First-principles data

| formula | space group | system | functional | iridium isomer shift referenced to metallic iridium [mm/s] |
|---|---|---|---|---|
| GeIr2Y5 | #140 | iridium-193 Mössbauer spectra | r²SCAN | 2.38 |